Computed values

Compound, Functional, Remark, Result
Pnma Ni2Si(001) on F-43m SiC(110), r2SCAN+rVV10, this method failed a lab check: work of separation, ideal work of separation 3.25 J/m²
bcc V(111) with a fcc Pt(111) overlayer, r2SCAN+rVV10, -, ideal work of separation 5.79 J/m²; closest atomic contact across the interface 2.46 Å; work function difference (Pt minus V) 1.97 eV
cubic LaAlO₃(110) with a hexagonal Ti₂InN(0001) overlayer, r2SCAN+rVV10, this method failed a lab check: work of separation, ideal work of separation 2.51 J/m²
Ni(001) on top of tetragonal zirconia-type HfO₂(101), r2SCAN+rVV10, this method failed a lab check: a work of adhesion's change between two substrates, ideal work of separation 1.66 J/m²; W_adh (upper limit 2 × metal surface energy) 1.66 J/m²; Young's contact angle 115 degrees
P63/mmc Mg(0001) on C2/c Pd5B2(11-1), r2SCAN+rVV10, -, ideal work of separation 2.83 J/m²; closest atomic contact across the interface 2.48 Å; work function difference (Mg minus Pd₅B₂) -0.954 eV
orthorhombic Mg₂SiO₄(100) with a cubic HfN(100) overlayer, r2SCAN+rVV10, this method failed a lab check: work of separation, ideal work of separation 0.966 J/m²
hexagonal ZnO(0001)A with a GaSe(0001) (P6₃/mmc) overlayer, r2SCAN+rVV10, -, ideal work of separation 0.562 J/m²; closest atomic contact across the interface 1.95 Å; interface dipole potential step ΔV 0.0542 eV
hexagonal GdInO₃(112̄0) with a hexagonal Pd₂Si(0001) overlayer, r2SCAN+rVV10, this method failed a lab check: work of separation, ideal work of separation 1.38 J/m²